| Formula | Symmetry | System | Method | Remark | Formation energy [eV per atom] |
|---|---|---|---|---|---|
| Co$_2$PBr | #187 | - | PET-OMat-S (machine-learned potential) | - | -0.2 |
| VCoSi | Pnma | - | PET-OMat-S (machine-learned potential) | - | -0.6 |
| InAg3O2 | Pmma | - | SevenNet-0 (machine-learned potential) | doubtful: it relaxed to a cell whose proportions differ from the given one's by over 8% | -0.2 |
| Pt$_3$S$_2$Se$_4$ | #12 | - | LDA | doubtful: it includes the strain energy of another functional's geometry | -0.4 |
| Ba$_4$HfZrPb$_2$O$_{12}$ | #139 | - | PW91 | - | -2.7 |
| WMoS$_4$ | #6 | two-dimensional crystal, 1 layer | PBE+D3(BJ) | - | -0.9 |
| In$_7$N$_2$P$_5$ | #8 | - | PBE+D3 | doubtful: it includes the strain energy of another functional's geometry | -0.1 |
| WTiTeSe$_3$ | - | two-dimensional crystal | PBEsol | - | -0.6 |
| Al6Sb2PAs3 | Cm | - | PBE | - | -0.4 |
| InGaN2 | Cm | - | PET-MAD-S 1.6+D3(BJ) (machine-learned potential) | - | -0.4 |
| Sc$_2$In | #194 | - | MACE-MPA-0 (machine-learned potential) | - | -0.4 |
| La$_3$YO$_6$ | #148 | - | PBE | - | -3.5 |
| BaSrHf6O12 | R3m | - | LAK | doubtful: it includes the strain energy of another functional's geometry | -3.1 |
| TiGa$_3$ | #221 | - | PBEsol | - | -0.4 |
| Cd$_2$HfSnO$_6$ | #146 | - | PBEsol | - | -2.0 |
| MgCd$_4$ZnS$_6$ | #6 | - | revTPSS | doubtful: it includes the strain energy of another functional's geometry | -0.7 |